C<sub>3</sub>Si in Imm2, uniaxial strain ε = +2% along [100]
functional: PW91
theoretical band gap: 0.8 eV